First-principles data

F added to a regular Si-Si bond near the interface of SiO2 on unstrained Si0.5Ge0.5(001), 0.7 Å from interface 2 on the Si0.5Ge0.5 side by r²SCAN (remark: one site in one model; the passivant doesn't stay bonded at the defect; not checked against measurements) => ΔE_b (positive if bound) with respect to F_i 8.8 Å deep in the Si0.5Ge0.5, E_F at midgap(Si0.5Ge0.5) 1.08 eV, ΔE_b (positive if bound) with respect to F_i 8.8 Å deep in the Si0.5Ge0.5, E_F = E_CBM(Si0.5Ge0.5) 1.08 eV